r2SCAN+D3(BJ) predicts that a (100)-oriented Br2 Ca1 Cl1 Na1 surface [Cmcm] (8.2 Å film) has a calculated band gap of 4.27 eV.

HSEsol predicts that a (100)-oriented Co1 Sc5 surface [C2/m] (5.1 Å film) has a calculated band gap of 0.00 eV.

HSE12s gives the (110) surface of Si4C [I41/amd] (9.9 Å film) a calculated band gap of 0.00 eV. Experiment gives Si0.8C0.2 (alloy, amorphous) a band gap of 2.0 eV (film, plasma-deposited from SiH4 and C2H4).

WC predicts that a (100)-oriented Ga3 Rh1 Sr1 surface [I4mm] (10.8 Å film) has a calculated band gap of 0.00 eV.